Calculated properties

At the r²SCAN with semicore states level, an In atom (bonded to 5 O at 2.10 to 2.26 Å) in reduced-density amorphous InGaZnO4 (ρ = 4.75 g cm⁻³) (pristine structure from quench run 1) (remark: such values missed their lab check, which had only other elements; a learned potential made the glass) shows a ¹¹⁵In quadrupole coupling C_Q (eQV_zz/h) of 273 MHz.
According to r²SCAN with semicore states, an In atom (bonded to 6 O at 2.12 to 2.33 Å) in amorphous In-Zn oxide (In:Zn = 1:2) (defect-free, quenched sample 2) (remark: such values missed their lab check, which had only other elements; a learned potential made the glass) has a ¹¹⁵In quadrupole coupling C_Q (eQV_zz/h) of -167 MHz.